Simulation summary

At the PET-OMat-S+D3(BJ) (machine-learned potential) level, a neutral Sb-on-As antisite (site 4 of 4) in Ga6PAs4Sb (space group Pm) (24-atom cell, from the pure elements) shows an energy of formation of 0.7 eV.
At the DFT-PBEsol level, a neutral Te-on-Se antisite (site 5 of 5) in Cd8S2Se5Te (space group Cm) (32-atom cell, from the pure elements) shows an energy of formation of 0.5 eV.
At the MACE-MPA-0+D3(BJ) (machine-learned potential) level, a neutral selenium vacancy (V_Se) (site 3 of 4) in PtHf3Se8 (space group C2/m) (36-atom cell, from the pure elements) shows an energy of formation of 2.3 eV.
According to HSE06+D3(BJ), a neutral sulfur vacancy (V_S) (site 3 of 3) in Mo4S3Se3Te2 (space group Cm) (24-atom cell, from the pure elements) (remark: doubtful: it includes the strain energy of another functional's geometry) has an energy of formation of 4.1 eV.